Calculated properties

With DFT-HSE06, we obtain for the (110) face of CaSr2 (I4/mmm) (5.8 Å thin film) a density of states N(E) averaged over approximately E_F ± 0.2 eV of 1.003 states/eV per atom.